Rb3Ac2PuO6 [C2/m] was studied in DFT (r2SCAN), where its effective electron mass at 3° to the a direction equals 0.39 m₀ and its electron effective mass perpendicular to that direction equals 0.50 m₀.
Within DFT (r2SCAN), AgIrF6 [I-4m2] is found to have an effective mass of electrons in the (001) plane of 43 m₀ and a me* along c of 7.7 m₀.
Within r2SCAN+rVV10, CsCeTeSe [P-3m1] is found to have an effective mass of electrons in the (001) plane of 13 m₀.
Within DFT (r2SCAN), (H3O)LiSO4 [Pna21] is found to have an effective mass of electrons along the crystallographic b axis of 0.58 m₀, an effective electron mass in the a direction of 0.59 m₀ and a me* along c of 0.61 m₀.
K2SnBr4 [P2_12_12] was studied in r2SCAN+rVV10, where its me* along c equals 0.31 m₀, its effective electron mass in the a direction equals 1.6 m₀ and its effective mass of electrons along the crystallographic b axis equals 3.3 m₀.
Within r2SCAN+U+rVV10, Mn2F7 [P-1] is found to have an electron m* at 11° relative to [111] of 37 m₀.
C16H15NO5 [P2_1] was studied in r2SCAN+rVV10, where its effective electron mass in the a direction equals 2.4 m₀ and its me* (⊥ ab) equals 40 m₀.
Within r2SCAN+rVV10, Ag2InSbS4 [Pmn2_1] is found to have a me* along c of 0.34 m₀, an effective electron mass in the a direction of 0.47 m₀ and an effective mass of electrons along the crystallographic b axis of 0.55 m₀.
Within r2SCAN+rVV10, MnPtS4 [C2/m] is found to have an effective electron mass at 6° to the c direction of 0.65 m₀, an effective mass of electrons along the crystallographic b axis of 0.86 m₀ and an electron effective mass m* along a direction tilted 6° from the reciprocal axis a* of 1.8 m₀.
Within r2SCAN+rVV10, Tl2InI3 [Immm] is found to have an effective electron mass in the a direction of 0.30 m₀, an effective mass of electrons along the crystallographic b axis of 0.31 m₀ and a me* along c of 0.31 m₀.
Within DFT (r2SCAN), Li2AcPO [Cmcm] is found to have an effective electron mass in the a direction of 0.39 m₀, a me* along c of 0.41 m₀ and an effective mass of electrons along the crystallographic b axis of 2.0 m₀.
K4PtP2S8 [P-1] was studied in r2SCAN+rVV10, where its electron effective mass m* along a direction tilted 16° from the reciprocal axis a* equals 0.87 m₀, its effective electron mass at 20° to the c direction equals 3.0 m₀ and its conduction-band effective mass 13° off the ac-plane normal equals 6.8 m₀.
Within r2SCAN+rVV10, C6H6AgClN4O4 [P-1] is found to have a me* along c of 0.97 m₀, an electron effective mass m* along a direction tilted 14° from the reciprocal axis a* of 9.3 m₀ and an effective electron mass along a direction 16° from [010] of 33 m₀.
cesium trichlorochromate(II) [C2/c] was studied in r2SCAN+U+rVV10, where its effective mass of electrons along the crystallographic b axis equals 6.8 m₀, its electron m* at 15° relative to [101] equals 7.5 m₀ and its electron m* at 5° relative to [10−1] equals 32 m₀.
Within DFT (r2SCAN), Ra3SeO6 [R-3] is found to have an effective mass of electrons in the (001) plane of 0.38 m₀ and a me* along c of 0.40 m₀.
Within r2SCAN+rVV10, C10H18BF3NO3PS [P-1] is found to have an electron effective mass m* along a direction tilted 13° from the reciprocal axis a* of 9.9 m₀ and an electron m* at 4° relative to [011] of 19 m₀.